Calculated properties

α-cristobalite SiO<sub>2</sub>(101) surface with 4.9 single silanol groups per nm², band of the O-H stretch of OH bonded to Si (one mode per cell) at the reacting site after the step O-SiMe3* + SiH2Cl2 → O-SiH2Cl* + SiMe3Cl (earlier: SiMe3(NMe2) binds at O-H and loses NMe2 as HNMe2), lateral cell size 1.6 nm²
functional: rev-vdW-DF2
remark: not checked against measurements; the product may have lower forms
IR intensity per cell with the field normal to the surface: 25 km/mol

gaseous VH4, name: vanadium tetrahydride
functional: binary-encounter-Bethe (BEB) theory on G0W0 levels//ωB97X-D3(BJ)
remark: not checked against measurements
maximum total electron-impact ionization cross section: 5.93 Å²
E(σ<sub>max</sub>) for electron-impact ionization: 71 eV

MgAl<sub>2</sub>O<sub>4</sub> in the amorphous state, one triplet O2 molecule, at one cell's bottleneck, in a ring of 4 Al, 1 Mg and 5 O atoms, centred 1.93 Å from the nearest atom of the undisturbed glass, closest contact O to Al 2.22 Å
functional: transition-state theory on r2SCAN+rVV10
remark: not checked against measurements; a learned potential made the glass; bonds of the glass change; the search can miss sites where the gas takes an electron or reacts; for the intact gas, which may also react with the glass; the gas is partly an ion, which semilocal DFT favours; some of the gas's spin passes to the glass; one of the path's saddles is unconfirmed, so the barrier may be too low; a lower path may be missing; uncertain by an order of magnitude or more; a real film may be far more permeable
log10 of that cell's dilute-gas permeability in mol/(m s Pa) at 25 °C: -88.0
log10 of that cell's dilute-gas permeability in mol/(m s Pa) at 200 °C: -61.2
log10 of that cell's dilute-gas permeability in mol/(m s Pa) at 400 °C: -47.5

monoclinic ZrO<sub>2</sub> in P2<sub>1</sub>/c, #14, silicon–silicon defect pair (Si<sub>Zr</sub>–Si<sub>Zr</sub>), q = -1, S = 1/2, approximately C1 symmetry
functional: r2SCAN on HSE06 geometries
remark: this charge is never the stable one
integrated spin density summed over all O sites: 0.30 electrons
integrated spin density summed over all Si sites: 0.01 electrons
integrated spin density summed over all Zr sites: 0.68 electrons

β-Si3N4(0001) with 6.0 F and 6.0 NH per nm², etch step (*N)SiF3 + HCl(g) → *NH + SiClF3(g) (HCl breaking the last Si-N back bond; once the site has reacted with 2 HF), 1.50 nm² cell
functional: r2SCAN+rVV10
ΔE<sub>ZPE</sub>, adsorbed reactant to TS: 0.01 eV
ΔE<sub>ZPE</sub> of the transition state vs. separated reactants: 0.04 eV
ΔE<sub>ZPE</sub> of adsorption into the pre-reaction state: 0.03 eV
vibrational zero-point energy of the separated products relative to that of the separated reactants: 0.12 eV

Ti interstitial in a-Si<sub>4</sub>O<sub>5</sub>N<sub>2</sub>, charge state q = 0, arithmetic mean over cells
functional: r2SCAN+rVV10 on r2SCAN geometries
remark: not checked against measurements; a learned potential made the glass; an electronic state is unsure
migration barrier over 10 Å from the lowest-energy site: 2.98 eV

SiH2Cl2 adsorbed on Si-terminated Mo3Si(110) precovered with 3.7 N(CH3)2 per nm², 1.35 nm² cell
functional: optB88-vdW//rev-vdW-DF2
remark: the same calculation in rev-vdW-DF2 missed its lab check on clean surfaces; the layer rearranges into a higher form than its reference, and a lower one may exist; the search may have missed a lower arrangement of the layer
chemisorption or physisorption energy (negative if bound): -1.26 eV

reaction Al(Me-amd)Cl2* → Al(Me-amd)Cl* + Cl* on Al/Cu-terminated η2-CuAl(001) (axes b < c < a), Me-amd: N,N'-dimethylacetamidinate
functional: r2SCAN+rVV10//rev-vdW-DF2
remark: this method puts whole depositions too far uphill
ΔE<sub>r</sub> (each adsorbed species calculated separately): -0.48 eV

HfB<sub>2</sub> in P6/mmm, #191, molybdenum at an interstitial site
functional: DFT-r2SCAN
remark: not checked against measurements; may not be converged with the cell's size; it pushes an atom of B off its site
Mo defect formation energy (reference: elemental bulk Mo): 13.19 eV

Ru segregated to a substitutional site at the Σ5 (210)[001] STGB in fcc Cu, uniaxial tensile strain along the GB normal at 0 K with fixed transverse dimensions, one ruthenium atom per 0.14 nm² of GB, bicrystal of 30 sites, 3.6 Å wide at its narrowest, 12 Å between GBs
functional: RPBE
remark: not checked against measurements; usually a few % past an instability
ideal tensile strength σ<sub>max</sub> (peak normal stress): 17.0 GPa

interstitial B at the coincidence interface of B20 CoSi(001) with Ta-terminated WC-type TaN(0001), one solute atom per 1.54 nm², with TaN strained -0.5% and -1.5% to fit a 8:21 surface-cell match at 0° rotation
functional: DFT-r2SCAN
remark: this method missed its lab check; an idealized interface, with no sites tried inside the TaN; r2SCAN probably overstates its magnetism; the host has moments that may be an artifact; the interface was relaxed in a higher electronic state; the conductor would break within itself first
change in Griffith work of interfacial separation per solute atom (Rice-Wang, negative if embrittling), solute on the CoSi fracture surface: 0.69 eV
change in Griffith work of interfacial separation due to the solute, per unit area, solute on the CoSi free surface after cleavage: 0.07 J m⁻²

Si<sub>2</sub>Cl<sub>6</sub> coadsorbed with a pre-existing Cp adlayer (1.9 per nm²) on Co/Si-terminated CoSi(100), simulation cell of 1.56 nm² in the surface plane
functional: optB88-vdW//rev-vdW-DF2
remark: the same calculation in rev-vdW-DF2 missed its lab check on clean surfaces
chemisorption or physisorption energy (negative if bound): -2.06 eV

wurtzite ZnO, silver–aluminum defect pair (Ag<sub>Zn</sub>–Al<sub>Zn</sub>), charge 0, C1 symmetry, local vibrational mode: the 8th highest of 8, in a phonon gap
functional: DFT-r2SCAN
fractional contribution to the kinetic energy of the mode from one oxygen atom located 1.75 Å from the defect aluminum: 0.31
fraction of the mode's kinetic energy localized on the defect's Al atom: 0.16
fractional contribution to the mode kinetic energy from a Zn atom in the neighbourhood of the defect: 0.12
KE(O)/KE(mode) for O at 1.79 Å from defect Al (higher ratio of 2 such atoms): 0.07
proportion of the vibrational mode's kinetic energy carried by an O neighbour 1.79 Å away from the Al of the defect (lesser share of 2 such neighbours): 0.02
fractional contribution to the mode kinetic energy from an Ag atom in the neighbourhood of the defect: 0.02

gaseous ZnMe(OSiH3), name: methyl(siloxo)zinc
functional: G0W0@ωB97X-D3(BJ)//ωB97X-D3(BJ)
remark: not checked against measurements
E<sub>B</sub> of occupied level 8 (numbered from the HOMO, degenerate levels grouped): 18.3 eV
E<sub>B</sub> of occupied level 9 (numbered from the HOMO, degenerate levels grouped): 22.4 eV
E<sub>B</sub> of occupied level 10 (numbered from the HOMO, degenerate levels grouped): 29.2 eV

bare Ta(110) surface, Si atom (in SiH3; bonded to 3 H, and to 3 Ta of the surface; one of 2 alike) of the adsorbed product of the step Si2H6 → SiH3* + SiH3*, adsorption density 0.81 nm⁻²
functional: RPBE ΔSCF on r2SCAN+rVV10 geometries
remark: its lab check passed, but had no case like this; the product may have lower forms
Si 2p3/2 binding energy (referenced to the Fermi level, calibrated to one measured line): 99.50 eV

an extra Cl atom in amorphous W36Si14N50, mean over cells, no tunneling
functional: r2SCAN + harmonic transition-state theory
remark: not checked against measurements; a cell of the glass isn't fully settled; the settled glass's own saddles weren't calculated, which makes the barrier unsure; mostly host atoms move at a saddle, so the prefactor is poor; leaves out a cell with no converged saddle; for H in metallic glasses such barriers are mostly above the measured ones; a learned potential made the glass; may be off by several orders of magnitude
decimal logarithm of diffusivity D in m²·s⁻¹ at T = 25 °C: -82.7
decimal logarithm of diffusivity D in m²·s⁻¹ at T = 100 °C: -67.5
decimal logarithm of diffusivity D in m²·s⁻¹ at T = 400 °C: -40.6